Ti substituting for Sc in cubic ScCuZnAl [F-43m] (1 out of 8) was studied in HSE06, where its electronic DOS in a window of about ±0.4 eV centered on the Fermi energy equals 0.266 states/eV per atom.

B substituting for N (next to 1 Mo and 5 W) in ZrW2MoN2 [P4mm] (6.25% B) was studied in r2SCAN+SOC, where its electronic DOS in a window of about ±0.4 eV centered on the Fermi energy equals 0.557 states/eV per atom.

Within SOGGA11, a neutral He interstitial defect in orthorhombic Ag3SeF2 [Immm] (supercell of 30 atoms) is found to have an electronic DOS in a window of about ±0.4 eV centered on the Fermi energy of 0.234 states/eV per atom.

The neutral In vacancy (12-fold site) in trigonal Y3NiIn5 [P31m] (supercell of 27 atoms) was studied in HSE06, where its electronic DOS in a window of about ±0.4 eV centered on the Fermi energy equals 0.333 states/eV per atom.

tetragonal Rh2PtIn [P4/mmm] was studied in LDA, where its electronic DOS in a window of about ±0.4 eV centered on the Fermi energy equals 0.962 states/eV per atom.

monoclinic Hf2Zr2GaSi [C2] was studied in HSE06, where its electronic DOS in a window of about ±0.4 eV centered on the Fermi energy equals 0.574 states/eV per atom, its G_Hill equals 90.89 GPa, its E_Hill equals 220.8 GPa, its highest phonon frequency at q = 0 for the cell used in the calculation equals 309.5 cm⁻¹, its ΔH_mix relative to Zr4GaSi (I422) and Hf4GaSi (I422) equals 1.218 meV per atom and its VRH Poisson's ratio equals 0.215.

Sc substituting for Y in tetragonal YZnIn2 [P4/mmm] (1 out of 8) was studied in LDA, where its electronic DOS in a window of about ±0.4 eV centered on the Fermi energy equals 0.388 states/eV per atom.

Within r²SCAN, Sn3Sb2Se6 [P-31m] (remark: doubtful) is found to have an electronic DOS in a window of about ±0.4 eV centered on the Fermi energy of 0.121 states/eV per atom.

Within r²SCAN, N substituting for O in cubic IrO2 (iridium(IV) oxide) [Pa-3] (1 out of 16) is found to have an electronic DOS in a window of about ±0.4 eV centered on the Fermi energy of 0.545 states/eV per atom.

The neutral Zr vacancy (site 1 of 3) in orthorhombic Hf2Zr4CN5 [Pmmm] (supercell of 48 atoms) was studied in LDA, where its electronic DOS in a window of about ±0.4 eV centered on the Fermi energy equals 0.285 states/eV per atom.

Cd substituting for Mg in orthorhombic CaMgSn [Pnma] (Cd doping level: 25%) was studied in optB88-vdW, where its electronic DOS in a window of about ±0.4 eV centered on the Fermi energy equals 0.200 states/eV per atom.

A neutral Nb interstitial in rhombohedral NbMoSe4 [R3m] (supercell of 24 atoms) was studied in rev-vdW-DF2 (remark: doubtful: the average over energy may be far from the value at the Fermi level itself, and can even change the other way), where its electronic DOS in a window of about ±0.4 eV centered on the Fermi energy equals 0.443 states/eV per atom.

Within SOGGA11, Ta substituting for Ti (site 1 of 3) in trigonal HfTi3C2As2 [P3m1] (1 out of 12) is found to have an electronic DOS in a window of about ±0.4 eV centered on the Fermi energy of 0.547 states/eV per atom.

Zr substituting for Sc (next to 3 C) in Sc8C3O [R-3m] (1 in 16) was studied in PBEsol, where its electronic DOS in a window of about ±0.4 eV centered on the Fermi energy equals 0.711 states/eV per atom.

The neutral vanadium vacancy (next to 3 C and 3 N) in trigonal Nb3V2C2N3 [P3m1] (supercell of 40 atoms) was studied in PBEsol, where its electronic DOS in a window of about ±0.4 eV centered on the Fermi energy equals 0.428 states/eV per atom.

Within r2SCAN+SOC, the neutral La vacancy in trigonal LaAuAs [P3m1] (supercell of 27 atoms) is found to have an electronic DOS in a window of about ±0.4 eV centered on the Fermi energy of 0.420 states/eV per atom.

A neutral Ca vacancy in CaPtAuAl2 [P4/nmm] (30-atom cell) was studied in r²SCAN, where its electronic DOS in a window of about ±0.4 eV centered on the Fermi energy equals 0.472 states/eV per atom.

Within r²SCAN, PtAu3 [Pmmm] is found to have an electronic DOS in a window of about ±0.4 eV centered on the Fermi energy of 0.385 states/eV per atom.

Within r2SCAN+SOC, the neutral Sb vacancy in tetragonal CaPt7Sb2P2 [I4/mmm] (supercell of 24 atoms) (remark: doubtful: the average over energy may be far from the value at the Fermi level itself, and can even change the other way) is found to have an electronic DOS in a window of about ±0.4 eV centered on the Fermi energy of 0.353 states/eV per atom.

Within PBEsol, Co substituting for Pt in HfPtNi4 [F-43m] (1 in 4) (remark: doubtful) is found to have an electronic DOS in a window of about ±0.4 eV centered on the Fermi energy of 1.172 states/eV per atom.

Within r2SCAN+rVV10, Ni substituting for Sn in trigonal IrSn [P-3m1] (1 out of 18) is found to have an electronic DOS in a window of about ±0.4 eV centered on the Fermi energy of 0.493 states/eV per atom.

The neutral N vacancy (next to 2 Ta and 2 Zr) in orthorhombic ZrTa2N4 [Cmcm] (supercell of 42 atoms) was studied in HSE06, where its electronic DOS in a window of about ±0.4 eV centered on the Fermi energy equals 0.267 states/eV per atom.

Within PBEsol, tetragonal Ba2Ni3PdP8 [P-4m2] (remark: doubtful) is found to have an electronic DOS in a window of about ±0.4 eV centered on the Fermi energy of 0.342 states/eV per atom.

Within PBEsol, Zn substituting for In in Ba4In2O [I41/amd] (1 in 8) is found to have an electronic DOS in a window of about ±0.4 eV centered on the Fermi energy of 0.486 states/eV per atom.